Within r2SCAN+rVV10, monoclinic LuAM is found to have a density of 7.77 g/cm^3, a decomposition energy (negative if stable) of 55 meV/atom and a cohesion energy of 7.14 eV atom⁻¹.

Sc2TiO5 [Pnma] (temperature: 300, grain: 20) was studied in Boltzmann equation in r2SCAN, where its mean relative phonon linewidth at 300 K (BTE, r2SCAN) equals 14.70 %.

stillwellite-type barium borophosphate was studied in Boltzmann equation in r2SCAN, where its wave-like tunneling fraction of the lattice thermal conductivity at 300 K from the Boltzmann transport equation with r2SCAN equals 12.77 %, its anisotropy factor κ_lat(max)/κ_lat(min) at T = 300 K from the BTE with the r2SCAN meta-GGA equals 2.94, its worst-direction phonon thermal conductivity k_ph at 300 K (Boltzmann transport, r2SCAN) equals 1.59 W/(m·K), its mean relative phonon linewidth at 300 K (BTE, r2SCAN) equals 2.14 % and its κ_l,avg at T = 300 K (r²SCAN) equals 2.63 W/(m·K).

Zr6RuO [P-1] was studied in r2SCAN meta-GGA, where its heat of formation equals -0.9 eV atom⁻¹.

In the lab, MgAl2O4 (Fd-3m) shows a longitudinal speed of sound of 9.95 km/s (spinel), a transverse speed of sound of 5.502 km/s (spinel, single crystal, 298 K, natural ordered spinel, isotropic average from single-crystal elastic constants, resonant ultrasound) and a Debye temperature of 860 K. magnesium aluminate spinel [Fd-3m] was studied in r2SCAN+rVV10, from the elastic constants, where its longitudinal sound velocity v_l (polycrystalline average) equals 9.80 km s⁻¹, its polycrystalline transverse sound velocity equals 5.44 km s⁻¹ and its Θ_D (elastic) equals 843 K.

Within r2SCAN meta-GGA, HgIn4Te3 [P2/c] is found to have a modulus of rigidity of 11 GPa and a tensile modulus of 30 GPa.

TaNb2B4 [Immm] was studied in r2SCAN meta-GGA, where its volume equals 10 Å^3/atom.

NaGaTe2 [I4/mcm] was studied in perturbation theory (r2SCAN), where its ε_∞ used in AMSET equals 8.4.